Computed values

[r2SCAN] Mn6GeSi (P4/mmm): cell volume per atom = 12.4 Å^3/atom
[r2SCAN] Nb2Cr3C4 (niobium chromium carbide) (R-3m) (remark: the magnetic order is undecided): net magnetization = 0.24 μB per atom
[r2SCAN] W2MoN5 (tungsten molybdenum nitride) (Cm): cell volume per atom = 10.3 Å^3/atom
[r²SCAN+rVV10] GeS (R-3m): net magnetization = 0.00 μB per atom
[r²SCAN+DMFT at 600 K with J = 0.3 eV and a fixed double counting, paramagnetic] Ta2VFe2CoSb3 (P3m1), j: 0.3, double counting: fixed, bands: r2scan, kelvin: 600: gap in the paramagnetic DMFT spectral function = 0.0 eV, DMFT mass enhancement = 1.49, Sommerfeld coefficient γ per formula unit from DMFT = 45.6 mJ/(mol K²), maximum single-axis long-lived local moment of the paramagnetic phase from DMFT = 0.67 μB, largest single-axis instantaneous local moment from dynamical mean-field theory = 1.77 μB
[r2SCAN] MnAu2Sn3 (R3m): formation energy = -0.12 eV per atom
[r²SCAN+rVV10] Cu3WSe5 (copper tungsten selenide) (P-1): formation energy = -0.32 eV per atom
[r2SCAN] NaAlTe2 (C2/m): formation energy = -0.80 eV per atom